compound, system, theory, remark, A_iso(¹¹¹Cd) [MHz], anisotropic ¹¹¹Cd hyperfine coupling constant b (A∥ = a + 2b) [MHz]
wurtzite AlN, "Cd-on-Al substitution, charge 0, spin 1/2, about C3v symmetry, nucleus: Cd with 4 N at 2.12 to 2.26 Å, part of the defect, 2.26 Å from the atom with the most spin", DD-PBE0 on HSE06 geometries, the isotropic part lacks core polarization, 425, -57.2